DFT results

formula & case & theory & remark & Zn 2p core-level shift (CLS) from the mean Zn binding energy in the pristine film [eV] \\
\hline
amorphous InGaZnO4 of low density (5.53 g/cm³) & Zn atom (neighbours O at 1.96, 1.97, 2.02 and 2.09 Å; nearest metal Ga at 3.11 Å), defect-free, quenched sample 7 & HSE06 ΔSCF on r²SCAN geometries & not checked against measurements; a learned potential made the glass & 0.07 \\